formula; space group; theory; result
AuPt4Ca5; #123; DFT (r2SCAN); "field gradient Vzz (Au) -0.53 ×10²¹ V/m²; field gradient's asymmetry (Au) 0.00; quadrupole coupling size (Au) 7.06 MHz; highest NQR line (Au) 3.53 MHz"
BiAuK2; #63; r²SCAN+rVV10; "field gradient Vzz (Au) -42.5 ×10²¹ V/m²; field gradient's asymmetry (Au) 0.04"
MgHfIr2; P4/mmm; DFT (r2SCAN); "field gradient Vzz (Ir) -13.1 ×10²¹ V/m²; field gradient's asymmetry (Ir) 0.00; quadrupole coupling size (Ir) 259 MHz; highest NQR line (Ir) 130 MHz"
Ca2CoIrO6; P-1; r²SCAN+U; "field gradient Vzz (Ir) 2.73 ×10²¹ V/m²; field gradient's asymmetry (Ir) 0.47; quadrupole coupling size (Ir) 53.8 MHz; highest NQR line (Ir) 27.9 MHz"
TaMoAu; P21/m; DFT (r2SCAN); "field gradient Vzz (Au) -9.58 ×10²¹ V/m²; field gradient's asymmetry (Au) 0.00; quadrupole coupling size (Au) 127 MHz; highest NQR line (Au) 63.4 MHz"
IrPtO4; #10; DFT (r2SCAN); "field gradient Vzz (Ir) 13.1 ×10²¹ V/m²; field gradient's asymmetry (Ir) 0.98; quadrupole coupling size (Ir) 258 MHz; highest NQR line (Ir) 148 MHz"
IrSCl; #156; r²SCAN+rVV10; "field gradient Vzz (Ir) -5.35 ×10²¹ V/m²; field gradient's asymmetry (Ir) 0.00; quadrupole coupling size (Ir) 106 MHz; highest NQR line (Ir) 52.8 MHz"
Au2Pt3; #166; DFT (r2SCAN); "field gradient Vzz (Au) -2.49 ×10²¹ V/m²; field gradient's asymmetry (Au) 0.00; quadrupole coupling size (Au) 32.9 MHz; highest NQR line (Au) 16.4 MHz"